HSE06 hybrid DFT predicts that a lanthanum–lanthanum defect pair (LaAl–LaAl) in corundum (Al2O3) (charge +1, spin 1/2, about C1 symmetry, nucleus: Al with 6 O at 1.80 to 2.01 Å, 1.96 Å from the atom with the most spin) (remark: the isotropic part lacks core polarization) has a principal ²⁷Al hyperfine coupling of smallest magnitude of -13.9 MHz, a principal ²⁷Al hyperfine coupling of second-largest magnitude of -15.0 MHz and a ²⁷Al principal hyperfine constant Aii (largest in magnitude) of -15.9 MHz.
HSE06 hybrid DFT predicts that iridium replacing aluminum (IrAl) in 2H-AlN (charge 0, spin 1, about C3v symmetry, nucleus: Al with 4 N at 1.88 to 1.91 Å, 2.96 Å from the atom with the most spin, mean of 3 alike) (remark: the isotropic part lacks core polarization) has a principal ²⁷Al hyperfine coupling of smallest magnitude of -1.12 MHz, a principal ²⁷Al hyperfine coupling of second-largest magnitude of -2.93 MHz and a ²⁷Al principal hyperfine constant Aii (largest in magnitude) of -2.98 MHz.